Computed values

* K2PdTe3O12 (R-3m): r²SCAN shifted to the HSE06 gap static index of refraction (electronic only) 2.01, ion-clamped dielectric constant 4.02, refractive index at a wavelength of 589 nm 2.09, static electronic birefringence 0.026, double refraction for 589 nm light 0.039, Vd 15
* CaMg3GeN4 (I41/a): r²SCAN shifted to the HSE06 gap static index of refraction (electronic only) 2.15, ion-clamped dielectric constant 4.64, refractive index at a wavelength of 589 nm 2.24, static electronic birefringence 0.052, double refraction for 589 nm light 0.066, Vd 19
* KCaBe2(BO3)2F (P-31c): r²SCAN shifted to the HSE06 gap static index of refraction (electronic only) 1.59, ion-clamped dielectric constant 2.52, refractive index at a wavelength of 589 nm 1.60, static electronic birefringence 0.044, double refraction for 589 nm light 0.046, Vd 81
* Na3Li3Fe2F12 fluoride garnet: r²SCAN+U shifted to the HSE06 gap static index of refraction (electronic only) 1.43, ion-clamped dielectric constant 2.04, refractive index at a wavelength of 589 nm 1.44, Vd 54, direct absorption edge (α = 1 μm⁻¹) 5.44 eV, calculated absorption onset energy minus bandgap 0.02 eV
* Rb6MgF8 (Fm-3m): r²SCAN shifted to the HSE06 gap static index of refraction (electronic only) 1.40, ion-clamped dielectric constant 1.95, refractive index at a wavelength of 589 nm 1.40, Vd 96, direct absorption edge (α = 1 μm⁻¹) 6.91 eV, calculated absorption onset energy minus bandgap 0.12 eV
* K2LiRuF6 (I4/mmm): r²SCAN shifted to the HSE06 gap static index of refraction (electronic only) 1.54, ion-clamped dielectric constant 2.38, refractive index at a wavelength of 589 nm 1.56, static electronic birefringence 0.020, double refraction for 589 nm light 0.022, direct absorption edge (α = 1 μm⁻¹) 4.06 eV
* Sr4Bi2O (P21/m): r²SCAN+rVV10 shifted to the HSE06 gap static index of refraction (electronic only) 3.06, ion-clamped dielectric constant 9.34, refractive index at a wavelength of 589 nm 3.61, static electronic birefringence 0.202, double refraction for 589 nm light 0.340, direct absorption edge (α = 1 μm⁻¹) 0.81 eV
* KLuSe2 (R-3m): r²SCAN+rVV10 shifted to the HSE06 gap static index of refraction (electronic only) 2.28, ion-clamped dielectric constant 5.20, refractive index at a wavelength of 589 nm 2.41, static electronic birefringence 0.114, double refraction for 589 nm light 0.153, Vd 13
* Co3(N2H4)2(N3)6 (P21/c): r²SCAN shifted to the HSE06 gap static index of refraction (electronic only) 1.87, ion-clamped dielectric constant 3.51, refractive index at a wavelength of 589 nm 1.92, static electronic birefringence 0.348, double refraction for 589 nm light 0.380, Vd 23
* Tl3Ce2USe6 (C2/m): r²SCAN+rVV10 shifted to the HSE06 gap static index of refraction (electronic only) 2.77, ion-clamped dielectric constant 7.65, refractive index at a wavelength of 589 nm 2.72, static electronic birefringence 0.167, double refraction for 589 nm light 0.373, direct absorption edge (α = 1 μm⁻¹) 1.54 eV
* K2USnO6 (Fm-3m): r²SCAN shifted to the HSE06 gap + SOC static index of refraction (electronic only) 1.98, ion-clamped dielectric constant 3.92, refractive index at a wavelength of 589 nm 2.03, Vd 24, direct absorption edge (α = 1 μm⁻¹) 3.56 eV, calculated absorption onset energy minus bandgap 0.12 eV
* Be2B24C (C222): r²SCAN shifted to the HSE06 gap static index of refraction (electronic only) 2.82, ion-clamped dielectric constant 7.98, refractive index at a wavelength of 589 nm 2.95, static electronic birefringence 0.080, double refraction for 589 nm light 0.094, Vd 19
* Rb3Sc2PuSe6 (C2/m): r²SCAN+rVV10 shifted to the HSE06 gap static index of refraction (electronic only) 2.24, ion-clamped dielectric constant 5.02, refractive index at a wavelength of 589 nm 2.36, static electronic birefringence 0.166, double refraction for 589 nm light 0.227, direct absorption edge (α = 1 μm⁻¹) 2.74 eV
* NbSeI (R3m): r²SCAN+rVV10 shifted to the HSE06 gap static index of refraction (electronic only) 3.09, ion-clamped dielectric constant 9.54, refractive index at a wavelength of 589 nm 2.96, static electronic birefringence 0.105, double refraction for 589 nm light 0.104, direct absorption edge (α = 1 μm⁻¹) 1.34 eV
* Li2PdRh2O6 (C2/m): r²SCAN shifted to the HSE06 gap static index of refraction (electronic only) 2.67, ion-clamped dielectric constant 7.14, refractive index at a wavelength of 589 nm 3.16, static electronic birefringence 0.567, double refraction for 589 nm light 1.042, direct absorption edge (α = 1 μm⁻¹) 2.00 eV
* CaCd2As2 (P-3m1): r²SCAN shifted to the HSE06 gap static index of refraction (electronic only) 3.36, ion-clamped dielectric constant 11.3, refractive index at a wavelength of 589 nm 3.79, static electronic birefringence 0.028, double refraction for 589 nm light 0.045, direct absorption edge (α = 1 μm⁻¹) 1.04 eV
* MgTi2O4 (P1): r²SCAN+U shifted to the HSE06 gap static index of refraction (electronic only) 2.15, ion-clamped dielectric constant 4.63, refractive index at a wavelength of 589 nm 2.50, static electronic birefringence 0.140, double refraction for 589 nm light 0.354, direct absorption edge (α = 1 μm⁻¹) 2.18 eV
* RbCd4P3 (R-3m): r²SCAN+rVV10 shifted to the HSE06 gap static index of refraction (electronic only) 3.21, ion-clamped dielectric constant 10.3, refractive index at a wavelength of 589 nm 4.07, static electronic birefringence 0.295, double refraction for 589 nm light 0.053, direct absorption edge (α = 1 μm⁻¹) 0.65 eV
* CsPbSbBr6 (P312): r²SCAN shifted to the HSE06 gap + SOC static index of refraction (electronic only) 2.04, ion-clamped dielectric constant 4.17, refractive index at a wavelength of 589 nm 2.17, static electronic birefringence 0.017, double refraction for 589 nm light 0.031, Vd 9.8
* Cs2LiAuCl6 (I4/mmm): r²SCAN+rVV10 shifted to the HSE06 gap static index of refraction (electronic only) 1.95, ion-clamped dielectric constant 3.82, refractive index at a wavelength of 589 nm 2.19, static electronic birefringence 0.288, double refraction for 589 nm light 0.434, direct absorption edge (α = 1 μm⁻¹) 2.52 eV
* RbInCrCl6 (C2): r²SCAN+U+rVV10 shifted to the HSE06 gap static index of refraction (electronic only) 1.68, ion-clamped dielectric constant 2.83, refractive index at a wavelength of 589 nm 1.71, static electronic birefringence 0.040, double refraction for 589 nm light 0.044, Vd 37
* Li4TiMoO6 (C2): r²SCAN+U shifted to the HSE06 gap static index of refraction (electronic only) 2.16, ion-clamped dielectric constant 4.64, refractive index at a wavelength of 589 nm 2.29, static electronic birefringence 0.193, double refraction for 589 nm light 0.290, direct absorption edge (α = 1 μm⁻¹) 2.08 eV
* CeScO3 (Pnma): r²SCAN+U shifted to the HSE06 gap static index of refraction (electronic only) 2.04, ion-clamped dielectric constant 4.15, refractive index at a wavelength of 589 nm 2.08, static electronic birefringence 0.030, double refraction for 589 nm light 0.029, Vd 37
* Sn2O(CO3) (P212121): r²SCAN shifted to the HSE06 gap static index of refraction (electronic only) 2.01, ion-clamped dielectric constant 4.03, refractive index at a wavelength of 589 nm 2.08, static electronic birefringence 0.139, double refraction for 589 nm light 0.161, Vd 18